Formula & Space group & Theory & Heat of formation [eV per atom] \\
\hline
Mg3CdSnO6 & R3m & PBEsol & -1.9 \\